Calculated properties

Calculations on a neutral Sc-site vacancy (VSc) (site 2 of 4) in AlN8Sc7 in Pmmm, orthorhombic (supercell of 32 atoms) with HSE06 (remark: doubtful: the moment doesn't fit the electron count, so bands are partly filled on this k-mesh) yield a theoretical width of the largest electronic gap close to EF of 0.339 eV, a theoretical gap between the highest occupied and lowest unoccupied levels of 0.000 eV, a total magnetic moment per cell of 1.75 Bohr magnetons and a largest atomic spin magnetic moment of 0.287 Bohr magnetons.
Calculations on a neutral Ga antisite on the Al site (GaAl) (site 1 of 3) in Al4Ga3Sr2Zn in P-4m2, tetragonal (supercell of 40 atoms) with r²SCAN yield an electronic density of states near the Fermi level (within about 0.4 eV) of 0.227 states/eV per atom.
With r²SCAN, we obtain for a Pt-for-Ir substitution (PtIr) (6-fold site) in Ir3Ni5Si8 in Cm, monoclinic (substituted fraction x = 1/6) a substitution energy E_sub of 0.2 eV.
Calculations on AsCaPSrZn in Cmc2_1, orthorhombic with HSE06 yield a theoretical width of the largest electronic gap close to EF of 1.446 eV and a theoretical gap between the highest occupied and lowest unoccupied levels of 1.446 eV.
With r²SCAN, we obtain for a Ga-for-In substitution (GaIn) in CsCl-type InRh in Pm-3m, cubic (substituted fraction x = 1/16) an electronic density of states near the Fermi level (within about 0.4 eV) of 0.483 states/eV per atom.
With PBEsol, we obtain for a (110)-oriented surface of Fe5Ni2PdPt2 in Pmmm, orthorhombic (6.4 Å slab) a WF of 5.1 eV.
With r²SCAN, we obtain for a (110)-oriented surface of Ni2ScZr in Fm-3m, cubic (6.7 Å slab) a mean nearest-neighbor separation of 2.634 Å, a film thickness (nucleus to nucleus) of 4.690 Å and a minimum interatomic distance of 2.518 Å.
Calculations on Al2Mo3W3 in R32, rhombohedral with HISS yield a theoretical E_gap of 0.0 eV.
Calculations on a Ge-for-As substitution (GeAs) in AsCuPd5 in P4/mmm, tetragonal (substituted fraction x = 1/4) with r²SCAN yield a cell length a of 3.955 Å, a c-axis lattice parameter of 6.793 Å, an average distance from the dopant site to its 8 nearest neighbors of 2.482 Å and an atomic volume change ΔΩ/Ω0 of -0.094 %.
Calculations on TiNiGeSi in Pmn21 with r²SCAN yield an E_f of -0.4 eV per atom.
Calculations on an atomically thin sheet of ClSbSe in R-3m, rhombohedral (2 ML) with r2SCAN+D4 yield an ionisation energy of 6.0 eV.
With BEEF-vdW, we obtain for TaPtZn2 in P4mm an electronic density of states near the Fermi level (within about 0.4 eV) of 0.380 states/eV per atom.
Calculations on the (10-10) surface of CaScBi2 in R-3m (12.2 Å film) with r²SCAN (remark: doubtful) yield an electronic density of states near the Fermi level (within about 0.2 eV) of 0.265 states/eV per atom.
With r²SCAN, we obtain for a (010)-oriented surface of CHf4N in Cmmm, orthorhombic (3.8 Å slab) a WF of 3.7 eV.
With r²SCAN, we obtain for the (11-20) surface of MgGa in P-6m2 (9.5 Å film) a WF of 3.3 eV.
With r²SCAN, we obtain for the (100) surface of MgHgS2 in Pna21 (10.6 Å film) an ionisation energy of 6.3 eV.